TaFe4Al3 [P4/mmm], neutral Al vacancy (next to 5 Al, 8 Fe and 1 Ta), 32-atom cell, from the pure elements | r2SCAN (remark: doubtful: the cells may be in different spin or electronic states, so their differences needn't come from the stated change) | formation energy 2.32 eV
Sc2AlN [P63/mmc] | PET-OMAD-S (machine-learned potential) | bulk modulus 100 GPa
MgCdZnTe3, (010) film, about 9 Å thick (on the ordered crystal's own axes), with S for the outermost Te | HSE06 | calculated band gap 2.32 eV
SSb₆Te₈ [Cm], 2D form, 1 layer | HSE06+D3 | mean distance to the nearest neighbour 2.916 Å | height between the outermost atoms 7.405 Å | lattice constant a 7.274 Å
intermetallic PdNi₃Ga₃Al [R3], neutral Ni-on-Al antisite defect, 32-atom cell | r2SCAN | density of states within about 0.4 eV of the Fermi level 0.477 states/eV per atom
BrCs₂I₄Tl₃ [C2/m] | r2SCAN | electron effective mass 1.08 electron masses
Br₂Cl₄K₂Mn [I4/mmm] | PBEsol | lattice constant a 6.914 Å | lattice constant c 9.813 Å | density 3.078 g/cm³ | mean distance to the nearest neighbour 2.560 Å | mean distance from K to its 12 nearest neighbours 3.465 Å
pyrite-type PbO2 [Pa-3], (001) surface, 8.1 Å film | HSE06 | ionization energy 8.47 eV
InGaBAs3 [P1], neutral In-on-Ga antisite (site 1 of 2), 24-atom cell, from the pure elements | SCAN+rVV10 (remark: doubtful: it includes the strain energy of another functional's geometry) | formation energy 0.13 eV
LaMgNO [Pca2₁] | SevenNet-l3i5 (machine-learned potential) | lowest optical phonon at the zone centre (negative if imaginary) 92.08 cm⁻¹
intermetallic Ag₇Al [P4/mmm], Zn on the Al site, 1 in 4 | r2SCAN | lattice constant a 4.084 Å | lattice constant c 8.124 Å | mean distance from the doped site to its 12 nearest neighbours 2.864 Å | change in volume per atom -0.179 %
thortveitite-type O₇Sc₂Si₂, Mn on the Si site, 1 in 6 | PBEsol | net spin moment of the cell 3 μB | largest spin moment on one atom 2.495 μB
GeLa₂MgO₆ [R3̄], W on the La site, 1 in 6 | SOGGA11-X (remark: doubtful) | calculated widest gap near the Fermi level 4.971 eV
AlGaS₂Se₂Zn [P222] | r²SCAN0 | calculated band gap 3.75 eV
inverse Heusler Mn2CoGe [F-43m], (110) surface, 6.0 Å film | PBEsol (remark: doubtful) | mean distance to the nearest neighbour 2.389 Å | distance between the film's outermost nuclei 4.318 Å | shortest distance between two atoms 2.331 Å
YAlSi (yttrium aluminum silicide) [P31m] | WC | density of states within about 0.4 eV of the Fermi level 0.417 states/eV per atom
Sr3ScTi2O9 [P-3m1] | WC | density of states within about 0.4 eV of the Fermi level 0.425 states/eV per atom
CsAgCdTe₂ (cesium silver cadmium telluride) [I4̄m2] | N12-SX | calculated smallest direct gap 1.772 eV
stannite CdCu₂S₄Sn [I4̄2m], Sr on the Cd site, 1 in 4 | HSE06 | calculated gap between filled and empty levels 1.079 eV
CsAgCl₂ (cesium silver chloride) [P4/nmm] | r²SCAN+D4 (remark: doubtful: it includes the strain energy of another functional's geometry) | formation energy -1.47 eV per atom
La₇YO₁₂ (lanthanum yttrium oxide) [Pm] | HSE06 | mean distance from Y to its 7 nearest neighbours 2.465 Å | mean distance from La to its 7 nearest neighbours 2.548 Å
CdHgTe2 [I-42d], (110) surface, 6.9 Å film | HISS | calculated band gap 2.05 eV
HfVO4 [C2/m] | HSE06 | shortest distance between two atoms 1.655 Å
intermetallic Ti₂Ni₂Zn₃ [R3̄m], Pt on the Ni site, 1 in 8 | HSE06 | substitution energy -1.22 eV